Calculated properties

PtPdCuSn (I-4m2), Co substituting for Pt, 1 in 8 by optPBE-vdW -> density of states within about 0.4 eV of the Fermi energy 0.390 states/eV per atom